First-principles data

Crystal	Space group	System	measured	Theory	Result
triclinic (C₄H₅O₂N₃)(NH₃)	P1, No. 1	-	-	the Bethe-Salpeter equation (on r2SCAN's bands)	Bethe-Salpeter binding energy E_b of the first singlet exciton 1.166 eV; energy separation from S_1 to the first bright excitonic state 0.000 meV; exciton singlet–triplet splitting 1852.5 meV
hexagonal YAuGe	P6̄m2, No. 187	-	-	DFT-r2SCAN	lowest intraband plasma frequency over all polarization directions 1.35 eV; maximum directional plasma frequency ω_p,max 1.79 eV; rms Fermi velocity 5.14 10⁵ m/s; ρ × λ 108.6 10⁻¹⁶ Ω m²; product of bulk resistivity and mean free path along the most favourable axis 102.5 10⁻¹⁶ Ω m²; ρ_0λ along the worst transport axis 123.2 10⁻¹⁶ Ω m²
tetragonal Li₂HgO₂	I4/mmm, No. 139	-	-	r2SCAN+D4	ΔE_f -1.50 eV atom⁻¹
tetragonal YTh	P4/mmm, No. 123	-	-	DFT-PBEsol	ρ 8.72 g/cc; D(E_F) 1.26 per eV per atom
CsCl-type PdBe	-	-	-	DFT-r2SCAN	ΔE_f -0.58 eV atom⁻¹
tetragonal CsPdPSe₄	I4/mcm, No. 140	-	-	DFT-HSE06	computed energy gap 2.28 eV
trigonal K₂CaGe₂Te₂O₁₂	P3̄, No. 147	-	-	r2SCAN+rVV10, harmonic	min. optical phonon freq. at Γ (DFT-r2SCAN, neg. if imag.) 62 1/cm; highest Γ-point phonon frequency without LO-TO splitting (r2SCAN) 735 1/cm; ω_min at cell-doubling q-points (r2SCAN, negative if imaginary) 29 1/cm; frequency of the leading phonon instability in r²SCAN (negative, 0 if no mode is unstable) 0 1/cm; max. phonon freq. (r2SCAN) 738 1/cm; r2SCAN phonon frequency averaged over all modes 388 1/cm
tetragonal CrSBr	P4₂/mmc, No. 131	-	-	DFT-r2SCAN	ΔE_f -1.04 eV atom⁻¹
Li4HgP2	Immm	-	-	DFT-HSE06	computed energy gap 1.29 eV
rhombohedral LiAsO₃	R3c, No. 161	-	LiAsO3 (C2/c): density 3.66 g/cm³ (single crystal, pycnometry)	DFT-HSE06	computed min. direct gap 3.63 eV; ρ 5.13 g/cc
monoclinic NbO₂I	P2₁/m, No. 11	-	-	optB86b-vdW	ρ 5.40 g/cc; energy above the lowest-energy combination of other phases -18 meV per atom
TbSb	Fm-3m	-	-	DFT-r2SCAN	ΔE_f -1.41 eV atom⁻¹
rhombohedral ordered NaCd₀.₅Zn₀.₅F₃	R3, No. 146	-	-	an optimally tuned hybrid (PBE-based, with a spin-orbit correction)	computed band gap indirectness (E_dir − E_g) from the optimally tuned hybrid 0.06 eV
hexagonal DyTaN₂	P6₃/mmc, No. 194	-	-	PET-OMat	isochoric thermal pressure coefficient γ_V (ML potential, 300 K) 4.25 MPa/K
monoclinic NaPb₂SbS₄	Cm, No. 8	-	-	r2SCAN with spin-orbit coupling	r2SCAN spin splitting at the conduction band minimum 145 meV; r2SCAN share of the spin texture along one axis near the VBM 76 %; r2SCAN spin splitting at the valence band maximum 15 meV; Rashba parameter at the VBM (r2SCAN) 0.47 eV Å; valley splitting at the valence band maximum (r2SCAN) 0.000 meV
monoclinic In₃AsSe₃	Cm, No. 8	-	-	r2SCAN+rVV10	atomic volume 28.5 Å^3/atom
LiNbF6	Fm-3m	gap: own, wavelength: 589, thickness: 500	-	DFT-r2SCAN	birefringence value (Δn) at λ = 589 nm 0.000; Abbe number (ν_d) 34.0
ilmenite CdSnO₃	-	-	-	DFT-r2SCAN	effective mass of electrons 0.21 m₀
tetragonal LiCa₂C₃H	P4/mbm, No. 127	-	-	DFT-r2SCAN	ΔE_f -0.38 eV atom⁻¹
orthorhombic LiTi₃N₄	Cmmm, No. 65	-	-	PET-OMAD, quasi-harmonic to first order (on a structure that the potential relaxed and DFT didn't)	direction-averaged linear CTE at 300 K (MLIP) 7.6 ×10⁻⁶ K⁻¹; mean linear thermal expansion coefficient from 300 to 1000 K predicted by a machine-learning potential 9.3 ×10⁻⁶ K⁻¹; mean Grüneisen constant at 300 K using a machine-learned force field 1.62; a-axis CTE at 300 K (MLIP) 9.8 ×10⁻⁶ K⁻¹; coefficient of thermal expansion in the b direction at 300 K calculated with a machine learning interatomic potential 6.9 ×10⁻⁶ K⁻¹; axial thermal expansivity (1/c)(dc/dT) at 300 K from an ML potential 6.0 ×10⁻⁶ K⁻¹
hexagonal Rb₆HgSe₄	P6₃mc, No. 186	-	-	DFT-HSE06	computed min. direct gap 2.19 eV; computed band-gap energy (incl. SOC) 2.11 eV
trigonal Ir₂Pt₂B	P3m1, No. 156	-	-	time-dependent LDA	main peak position of the TDDFT energy-loss function 32.3 eV
orthorhombic TiVSi₄	F222, No. 22	-	-	DFT-r2SCAN	ΔE_f -0.48 eV atom⁻¹
tetragonal LiZrON	P4/mmm, No. 123	-	-	DFT-r2SCAN	ρ 5.04 g/cc; energy above the lowest-energy combination of other phases 41 meV per atom; cohesive energy of the solid 6.01 eV atom⁻¹